compound & symmetry & case & method & result \\
\hline
fergusonite praseodymium niobate & - & n-type carriers & r2SCAN with spin–orbit coupling & Seebeck coefficient S at T = 300 K and doping concentration 1e+18 cm⁻³ -583 uV/K; Seebeck coefficient S at T = 300 K and doping concentration 1e+19 cm⁻³ -388 uV/K; Seebeck coefficient S at T = 300 K and doping concentration 1e+20 cm⁻³ -219 uV/K; Seebeck coefficient S at T = 300 K and doping concentration 1e+21 cm⁻³ -103 uV/K \\
Pb2Sb2O7 & Ima2 & at 300 K & r2SCAN & phonon frequency below which 50% of the heat is carried 62 cm⁻¹; phonon frequency below which 90% of the heat is carried 363 cm⁻¹ \\
Sr$_2$GeS$_4$ & Ama2 & - & r2SCAN+rVV10 and r2SCAN & frequency ω of the strongest infrared-active mode 260 cm⁻¹; band strength A of the most intense IR absorption 302 km/mol; total integrated IR intensity 2144 km/mol; highest LO frequency of the IR-active modes 410 cm⁻¹ \\
Cu$_6$ZnGe & P-6m2 & - & r2SCAN & highest phonon energy ħω_max 30 meV \\